Crystal  Symmetry  System  Theory  Remark  Result
gas-phase reaction RuO(OH)$_2$F$_2$ + H$_2$O → RuO(OH)$_3$F + HF  -  -  ωB97X-D3(BJ)  -  ΔS of reaction at 1 bar and 298 K -8.2 J/(mol K); reaction zero-point energy change ΔE$_{ZPE}$ 1.4 kJ/mol
amorphous Hf$_2$Si$_2$O$_5$N$_2$ with one added Ni atom  -  energetically preferred site of each cell, arithmetic mean over cells  r2SCAN+rVV10 on r2SCAN geometries  not checked against measurements; a learned potential made the glass; charge or spin leaves the guest in some cells; inside a band  (3+/2+) defect level above the top of the valence band -0.16 eV
reaction Ru(Me-amd)2(CO)2* → Ru(CH3NC(CH3)NCH2)(Me-amd)(CO)2* + H* on Ru(0001)  -  Me-amd: N,N'-dimethylacetamidinate  harmonic transition-state theory on r2SCAN+rVV10//rev-vdW-DF2  the same calculation in rev-vdW-DF2 missed its lab check on barriers  lg(k$_{fwd}$/s⁻¹) at 200 °C 9.4; lg(k$_{fwd}$/s⁻¹) at 300 °C 10.1; lg(k$_{fwd}$/s⁻¹) at 400 °C 10.6; log10 of the reverse rate constant in s⁻¹ at 300 °C, per site at unit coverages 5.1
monoclinic HfO$_2$  -  osmium substitutional on hafnium, charge +3, spin 1/2, about C1 symmetry, nucleus: Os with 7 O at 1.83 to 2.16 Å, part of the defect and with the most spin  PBEsol on HSE06 geometries  transition-metal guests' couplings missed their lab check; the orbital term is left out, and may be large; the isotropic part lacks core polarization  ¹⁸⁹Os hyperfine anisotropy (A$_∥$ − A$_{iso}$)/2 72.7 MHz
a-Si$_2$N$_2$O bearing 1.7 NH$_2$, 3.4 OH and 3.4 NH nm⁻², after adsorption of 5.1 HF nm⁻²  -  removal of one surface atom as H2O(g), simulation cell with a 1.18 nm² cross-section parallel to the surface  rev-vdW-DF2//r2SCAN+rVV10  not checked against measurements; a rebuilt layer, which a real surface needn't reach; an upper bound; one patch of a glass that a learned potential made; the starting surface has a lower form  removal energy at the easiest site found, with any ligands taken from the surface 1.12 eV
GaN with Si$_3$N$_4$ films on its polar faces  -  N atom (bonded to 3 Ga at 1.84 to 1.85 Å; 0.0 Å from the defect's centre; 0.9 Å into the GaN from the interface at the N face (000-1) of GaN) at an N dangling bond (backed by three Ga) (charge -1; 0.9 Å into the GaN from the interface at the N face (000-1) of GaN) in a stack  HSE06 ΔSCF  atoms' shifts narrowly missed their lab check; one small model of the interface  N 1s BE shift (reference: mean line position inside defect-free GaN) -1.63 eV
interstitial oxygen near the 4H-SiC(1$\bar{1}$00)/SiO$_2$ interface  -  4H-SiC side of interface 2, 5.5 Å deep, C_1Si_1 in the 0 state, Si_4 in the -2 state  HSE06 hybrid DFT  one site in one model; this method missed its lab check  a$_{iso}$ (29Si, atom with the most spin, q = -1) -85.5 MHz
corundum (Al$_2$O$_3$)  -  carbon substitutional on oxygen neighboring a carbon substitutional on oxygen, charge +1, spin 1/2, about C1 symmetry, nucleus: C with 1 C at 1.32 Å and 3 Al at 2.02 to 2.09 Å, part of the defect and with the most spin  r2SCAN on HSE06 geometries  in a test radical the isotropic part was over 25% off the all-electron value  ¹³C isotropic hyperfine parameter a$_{iso}$ 34.6 MHz; ¹³C anisotropic hyperfine parameter b (A∥ = a + 2b) 37.8 MHz
amorphous WO3  -  reaction W-O + HBr → W-Br + H-O of one molecule with one W-O bond, at one 1.69 Å bond picked as typical, with the attacked W bonded to 5 O, and the leaving O to 1 W  rev-vdW-DF2 on r2SCAN+rVV10 geometries  not checked against measurements; a learned potential made the glass; its cells are open ones, with large voids; the search is unsure in glasses with a metal  reactant complex energy with respect to the isolated molecule and the empty glass -0.43 eV
Sn monomer on bare ZrN(100)  -  -  r2SCAN+rVV10  this method missed its lab check on metal adatoms; the program warned about an electronic state  adsorption energy relative to the free atom (negative = bound) -3.886 eV
Al$_3$Sc  Pm$\bar{3}$m, cubic  L1_2 structure, uniaxial tension along [211], all other stress components relaxed  r2SCAN meta-GGA  past the first instability in r2SCAN  transverse strain along [01$\bar{1}$] at 17.5% tensile strain -1.6 %; transverse strain along [01$\bar{1}$] at 20% tensile strain -1.8 %; transverse strain along [01$\bar{1}$] at 22.5% tensile strain -1.9 %; transverse strain along [01$\bar{1}$] at 25% tensile strain -2.0 %; transverse strain along [01$\bar{1}$] at 27.5% tensile strain -2.3 %
wurtzite GaN  P6$_3$mc, hexagonal  phosphorus substitutional on nitrogen neighboring an iron substitutional on gallium, charge 0, spin 5/2, about C3v symmetry, nucleus: Ga with 4 N at 1.96 to 1.97 Å, 5.54 Å from the atom with the most spin  DD-PBE0 on HSE06 geometries  the isotropic part lacks core polarization  ⁶⁹Ga isotropic hyperfine coupling -2.63 MHz; Ga-69 dipolar hyperfine constant A$_{dip}$ (A∥ = A$_{iso}$ + 2A_dip) 0.14 MHz
amorphous In-Ga-Zn oxide (In:Ga:Zn = 2:1:2)  -  Ga atom (bonded to 5 O at 1.85 to 2.17 Å), defect-free, quenched sample 5  r2SCAN meta-GGA  such values missed their lab check; a learned potential made the glass  ⁷¹Ga quadrupole coupling C_Q (eQV_zz/h) -17.7 MHz; EFG asymmetry parameter η 0.73
SiH$_3$N(CH$_3$)$_2$* on Si-terminated IrSi(011) (b < a < c) at a preadsorbed Si coverage of 7.6 nm⁻²  -  1.57 nm² of surface per periodic cell  optB88-vdW//rev-vdW-DF2  the same calculation in rev-vdW-DF2 missed its lab check on clean surfaces  binding energy to the surface (negative if bound) -1.02 eV
ligand-exchange reaction SiH(N(CH$_3$)$_2$)3 + GeH$_4$ → SiH$_2$(N(CH$_3$)$_2$)2 + GeH$_3$N(CH$_3$)$_2$ in the gas phase  -  -  ωB97M-V//ωB97X-D3(BJ)  -  transmission coefficient κ (Eckart tunneling, highest TS, 100 °C) 1.1; transmission coefficient κ (Eckart tunneling, highest TS, 200 °C) 1; transmission coefficient κ (Eckart tunneling, highest TS, 300 °C) 1; transmission coefficient κ (Eckart tunneling, highest TS, 400 °C) 1
amorphous In-Zn-O with In:Zn = 1:3  -  O atom (neighbours Zn at 1.94 Å (which has 4 O), Zn at 2.00 Å (3 O), Zn at 2.00 Å (4 O), Zn at 2.13 Å (4 O); 2.59 Å from the defect) at an O vacancy (charge 0; the missing O was bonded to 4 Zn; nearest metals Zn at 1.6 Å, Zn at 1.8 Å, Zn at 1.9 Å, Zn at 2.1 Å and Zn at 3.5 Å), smeared by 1 eV, energy axis anchored to the peak position measured for ZnO  r2SCAN with a full core hole  such values missed their lab check; a learned potential made the glass  O K-edge absorption onset at a cross section of 0.25 Mb 531.65 eV; intensity-weighted mean energy of the O K-edge absorption (528–548 eV) 538.50 eV; oxygen K-edge absorption peak energy (1st of 2 peaks) 534.8 eV; energy of the 2nd of 2 maxima in the oxygen K-edge X-ray absorption spectrum 542.5 eV
acetic acid adsorbed on hydroxylated monoclinic ZrO2(-111), with 2.3 terminal OH, 2.3 bridging OH and 2.3 H2O per nm²  -  molecular adsorption, coverage 0.75 nm⁻²  r2SCAN+rVV10  at best metastable, as a reacted form is lower in r2SCAN+rVV10  surface preparation energy (distortion to the adsorption geometry) 0.35 eV; adsorbate deformation energy 0.34 eV; interaction term of the adsorption energy, with adsorbate and surface in their deformed geometries -2.15 eV; nonlocal vdW term of the adsorption energy -0.28 eV
BN  F-43m  C on N's site next to O on N's site, charge 0, Cs symmetry, atom: the defect's C, with 4 B as neighbours  r2SCAN meta-GGA  -  on-site IFC along the stiffest principal axis (rest of the lattice fixed) 49.1 eV/Å²; intermediate principal value of the onsite force-constant tensor Φ$_{ii}$ (all other atoms clamped) 45.8 eV/Å²; minimum principal value of the onsite force-constant tensor Φ$_{ii}$ (all other atoms clamped) 42.2 eV/Å²
Ni$_2$Al$_3$  P$\bar{3}$m1, trigonal  manganese diffusion via vacancies, substitutional on the Ni site, paired with a Ni vacancy, chemical potentials limited by the elemental phases or spontaneous vacancy formation, competing compounds neglected  PBEsol on r2SCAN geometries  the same calculation in r2SCAN missed its lab check; the whole cell distorts, so it may depend on the cell's size; diffusion in real samples may be far faster  activation energy of diffusion with equilibrium vacancies, Ni-rich 4.35 eV; activation energy of diffusion with equilibrium vacancies, Al-rich 2.80 eV
amorphous In-Ga-Zn-O (In:Ga:Zn = 3:1:1)  -  In atom (with a share of the trapped electrons; neighbours O at 2.12, 2.17 and 2.33 Å; nearest metal Zn at 2.62 Å; 2.9 Å from the defect) at interstitial H (charge -1; as a hydroxyl; nearest metals Zn at 2.5 Å, Ga at 2.7 Å, In at 2.7 Å, Zn at 2.7 Å and In at 2.9 Å)  r2SCAN meta-GGA  a learned potential made the glass; it may ionize in a larger cell; metals trap two of the electrons, and in HSE06 such forms are almost never as stable as charge +1  defect-induced increase in the s-electron population of the atom's sphere 0.23
amorphous In-Ga-O with In:Ga = 2:1  -  O atom (bonded to 3 In; 2.91 Å from the defect) at two interstitial H from a split H2 (charge 0; as one H on metal and a hydroxyl; the metals nearest to either H are In at 1.7 Å, Ga at 2.5 Å, In at 2.7 Å, In at 2.8 Å and In at 3.0 Å)  LAK on r2SCAN geometries  such values missed their lab check; a learned potential made the glass  ¹⁷O quadrupolar coupling constant C_Q 4.76 MHz
TiN(111), with a full layer of F in the places of the next N  -  recoil ejection of F from the surface, single recoil event of 7.286 eV, F knocked outward at 0° to the surface normal, starting 0.02 Å below the highest atom, 3 F-Ti bonds to the substrate, 0.93 nm² supercell at 0 K  r2SCAN molecular dynamics  -  restoring force on F at 6.41 fs 2.98 eV/Å; restoring force on F at 13.59 fs 2.91 eV/Å; restoring force on F at 20.55 fs 2.33 eV/Å; restoring force on F at 30.39 fs 1.64 eV/Å; restoring force on F at 42.17 fs 0.92 eV/Å; restoring force on F at 53.34 fs 0.54 eV/Å
the aqueous cleavage of the Si-N bond of Si(NH2)(OH)2-NHSiH3 (a cluster model of silicon nitride) by OH⁻ with N(CH3)4⁺  -  3 further explicit waters, etchant at 1 mol/L, its parts already together, an alternative to the lowest path found, associative path  LC-ωPBE-D3(BJ)/SMD//B3LYP-D4  this method missed its lab check; ωB97M-V's Si-N barriers are far below those from measured etch rates  maximum Gibbs energy rise from the reactants or any minimum to a later transition state at 25 °C 57.3 kJ/mol
zinc-blende InP  -  antisite phosphorus on the indium sublattice neighboring antisite phosphorus on the indium sublattice, charge +1, spin 1/2, about C1 symmetry, nucleus: P with 4 In at 2.56 to 2.59 Å, 4.21 Å from the atom with the most spin  HSE06 hybrid DFT  this charge is never the stable one; the isotropic part lacks core polarization  smallest-magnitude principal value of the ³¹P hyperfine tensor 86.3 MHz; intermediate-magnitude principal value of the ³¹P hyperfine tensor 88.0 MHz; strongest principal phosphorus-31 hyperfine coupling 111 MHz
glassy SrTiO$_3$  -  reaction Ti-O + HCl → Ti-Cl + H-O of one molecule with one Ti-O bond, lowest identified by screening such bonds  rev-vdW-DF2 on r2SCAN+rVV10 geometries  the same calculation in r2SCAN+rVV10 missed its lab check on reaction energies; a learned potential made the glass; the search is unsure in glasses with a metal; the attacked bond doesn't fully break; includes a lasting rearrangement of the glass  E(product) − E(empty glass) − E(free molecule) -1.23 eV
interstitial Co in PSG, P/Si = 0.125  -  energetically preferred site of each cell, arithmetic mean over cells  HSE06 on r2SCAN geometries  not checked against measurements; the glass is a bond-switching model  (2+/+) defect level above the top of the valence band 3.10 eV; (+/0) defect level above the top of the valence band 4.20 eV; acceptor ionization energy (0/-) 5.49 eV
wurtzite Zn0.67Mg0.33O with Ga on 8.33% of the cation sites and compensating vacancies on 4.17% of the cation sites  -  stress-free, one quasi-random Zn26Mg16Ga4O48 cell, single domain  DFT-LDA  not checked against measurements  e$_{33}$ 1.86 C/m2; e$_{31}$ -0.62 C/m2; e$_{15}$ -0.45 C/m2; piezoelectric modulus e$_{31}$,f of a laterally clamped film -1.91 C/m2
bare θ-TaN(0001), ending in Ta  -  C atom (in C4H12NSi; bonded to 3 H and N; C-N 1.47 Å) of reacted SiMe2(NMe2)2 (split into C4H12NSi (on Ta) and C2H6N (on Ta)), coverage 1.12 per nm²  PBEsol ΔSCF on r2SCAN+rVV10 geometries  its lab check passed, but had no case like this; the surface is metastable, as it has a lower form; other products may be lower  binding energy of the C 1s photoemission line (zero at the Fermi level, calibrated using one measured line) 285.53 eV
Sc in place of one Si atom 2.6 Å below the Si-terminated MnP-type RhSi(011) surface  -  axes b < a < c  RPBE on rescaled rev-vdW-DF2 geometries  the same calculation in rev-vdW-DF2 missed its lab check on pure metals  substitutional energy of Sc at the Si site (μ_Sc and μ_Si from the pure solids) 0.19 eV; seg. energy (ref. like site at depth 4.2 Å, negative favors this site) -0.87 eV
reaction CH$_3$OH* + Br* → CH$_3$O* + HBr* on Mo(321) precovered with 6.3 Br per nm²  -  1.11 nm² of surface per periodic cell  harmonic transition-state theory on r2SCAN+rVV10//rev-vdW-DF2  the same calculation in rev-vdW-DF2 missed its lab check on clean surfaces' barriers  log10 of the site-normalized forward rate constant in s⁻¹ at unit coverages, 200 °C 4.4; log10 of the site-normalized forward rate constant in s⁻¹ at unit coverages, 300 °C 5.9; log10 of the site-normalized forward rate constant in s⁻¹ at unit coverages, 400 °C 6.9; log10 of the reverse rate constant in s⁻¹ at 300 °C, per site at unit coverages 10.1
inward diffusion of H at the Al-terminated θ-CuAl2(001) surface  -  1.4 H atoms/nm², from its most stable site on the surface to that up to 2.15 Å deep  RPBE on rescaled rev-vdW-DF2 geometries  not checked against measurements  overall ΔE‡ (no ZPE correction) 0.93 eV
Ge-I  -  tin on a lattice site neighboring antimony on a lattice site, at the measured lattice, charge +1, atom: Ge with 3 Ge at 2.44 to 2.45 Å and 1 Sb at 2.61 Å, 2.6 Å from the defect  HSE06 ΔSCF on r2SCAN geometries  such values missed their lab check; one k-point can split like atoms by about 0.3 eV  Ge 2p binding energy shift with respect to the pristine bulk 0.44 eV